Computed values

Within DLPNO-CCSD(T)/CBS//B3LYP-D4 plus ωB97M-V/SMD solvation, the aqueous cleavage of the Si-Si bond of Si(BH3⁻)(SiH3)(OH)-SiH3 (a cluster model of silicon with boron) by water (3 further explicit waters, in pure water, an alternative to the lowest path found, direct path with no adduct) (remark: this method missed its lab check) is found to have a ΔG‡ at 25 °C (maximum rise in G from the reactants or any prior minimum) of 135.7 kJ mol⁻¹.
cyclo[CCCCHCHCH] adsorbed on Si/Ti-terminated C54-TiSi2(131) (axes a < b < c) was studied in r2SCAN+rVV10//rev-vdW-DF2 (remark: the same calculation in rev-vdW-DF2 missed its lab check), where its formation energy referenced to gas-phase CH4 and H2 equals 7.60 eV.
Within HSE06 ΔSCF on r2SCAN+rVV10 geometries, a surface Al atom (bonded to 3 O, and to C of the adsorbate; 0.5 Å above the adsorbate-free surface's top heavy atom) beside reacted AlMe2(OiPr) (split into C4H10AlO (on Al and O) and CH3 (on Al)) on clean (0001) face of Al2O3 in the alpha phase (coverage 0.73 per nm²) (remark: its lab check passed, but had no case like this; other products may be lower) is found to have an Al 2p3/2 BE shift from the substrate signal of -0.58 eV.
Within TASK on r2SCAN geometries, Si (Fd-3m) with Te on 3.12% of the Si sites (1.5×10²¹ cm⁻³) (periodic array of neutral dopants, at the undoped r2SCAN lattice, no spin-orbit coupling) (remark: not checked against measurements; the mass is rough, as the band is strongly mixed) is found to have a doped-to-undoped band velocity ratio at the Fermi surface, corrected for supercell band folding of 0.97.
The etch step *In + *PH + HF(g) + H2O(g) → *In-F + *PH-H + H2O(g) (HF splitting its H-F bond over In and PH, with H2O as the proton's relay) on InP(100)-(2×2), ending in P dimers with one H each (1.39 nm² cell) was studied in rev-vdW-DF2//r2SCAN+rVV10 (remark: not checked against measurements), where its initial-state coadsorption energy E_coads for both molecules (negative values indicate binding) equals -0.97 eV, its energy change of reaction, separated reactants to products after desorption equals -0.52 eV, its ΔE_rxn (separated reactants → adsorbed products, before desorption) equals -0.97 eV and its E_des(product) equals 0.45 eV.
Within ωB97X-D3(BJ), gaseous SnH3Cl⁻ (doublet, anion of: chlorotrihydridotin) is found to have a Hirshfeld charge on Sn of 0.00 e, a lowest H Hirshfeld atomic charge of -0.18 e, a most positive hydrogen Hirshfeld atomic charge of -0.14 e, a Hirshfeld charge on Cl of -0.53 e, a Hirshfeld spin population on the Sn atom of 0.61 and a lowest Hirshfeld spin population on a single H atom of 0.02.
An inhibitor layer of (dimethylamino)trimethylsilane (bound by SiMe3(NMe2) + H* → SiC3H9* + C2H7N) on Cu2O(100) with bridging OH at an areal density of 5.6/nm², standing in for copper's native oxide (1.43 nm² cell) was studied in optB88-vdW//r2SCAN+rVV10 (remark: r2SCAN+rVV10 missed its lab check on layers' densities and losses), where its coverage-dependent reaction energy per added molecule (0 to 0.7 molecules per nm²) equals -1.04 eV, its coverage-dependent reaction energy per added molecule (0.7 to 1.4 molecules per nm²) equals -1.09 eV, its coverage-dependent reaction energy per added molecule (1.4 to 2.1 molecules per nm²) equals -0.93 eV, its coverage-dependent reaction energy per added molecule (2.1 to 2.8 molecules per nm²) equals -0.87 eV and its coverage-dependent reaction energy per added molecule (2.8 to 3.5 molecules per nm²) equals 1.07 eV.
The reaction NH3(g) → NH2* + H* (dissociative adsorption; NH2 goes to the Ga atom and H to the N atom) at two bonded surface atoms (bare Ga and bare N) on clean (10-10)-oriented GaN with a lone indium atom in the closest of the like top-layer sites not bonded to the reaction site (1.32 nm² cell) was studied in RPBE//r2SCAN+rVV10 (remark: r2SCAN+rVV10 missed its lab check on barriers), where its saddle-point energy relative to the separated reactants equals -0.17 eV and its reverse activation energy equals 1.77 eV.
Within DFT-PBEsol, the 4-formula-unit SrTiO3 perovskite supercell with 1 Zr substituted for Ti ((111) film clamped to the lattice of SrRuO3, space group P1, pseudocubic axes a ≤ b ≤ c) (remark: the same calculation in r2SCAN+rVV10 missed its lab check; for one orientation of the dopants; the cell is polar, so this may be a frozen ferroelectric's response; r2SCAN+rVV10 missed a lab check of how strain shifts anatase's soft mode; omits the quantum motion that keeps real SrTiO3 non-polar) is found to have a soft phonon frequency for polarization along a of 92 1/cm, a frequency of the b-polarised soft phonon of 92 1/cm, a soft TO mode frequency for E ∥ c of 156 1/cm, a proportion of the ionic dielectric response along a arising from the soft phonon of 0.18, a Δε_soft/ε_ion along b of 0.32 and a Δε_soft/ε_ion along c of 0.15.
Within dielectric-dependent range-separated hybrid r2SCAN, the in-layer Pt interstitial defect in free-standing ML 2H-MoS2 (remark: the same atoms are lower as another defect; such values missed their lab check) is found to have a transition level ε(0/-1) measured from the VBM of 2.43 eV, a transition level ε(0/-1) measured down from the CBM of 0.32 eV and a position of the 0/-1 defect transition level relative to E_vac of -4.23 eV.
The model's 5 Mo atoms bonded to nine Mo and two O in the electrode in a stack of sandwich of m-phase HfO2(010) between molybdenum (110) slabs (oxygen content raised by 5.6 atoms per nm²) was studied in PBEsol on r2SCAN geometries (remark: atoms' shifts narrowly missed their lab check; one small model of the interface), where its avg. Mo 3d ΔBE (initial state, vs. electrode-interior avg.) equals 0.27 eV, its minimum initial-state Mo 3d binding energy minus the mean value inside the electrode equals 0.14 eV and its highest Mo 3d binding energy shift in the initial-state approximation, relative to the average binding energy in the electrode interior equals 0.38 eV.
a Ge dangling bond (backed by two Si and one Ge) with added H near the interface of SiO2 on relaxed Si0.5Ge0.5(001) (0.5 Å into the Si0.5Ge0.5 from interface 2) was studied in hybrid DFT (HSE06) (remark: one site in one model; a lower structure may be missing; this method missed its lab check), where its energy change upon passivation, with atoms supplied by or released as H2 molecules and the Fermi energy at the center of the Si0.5Ge0.5 bandgap (negative when exothermic) equals -0.70 eV.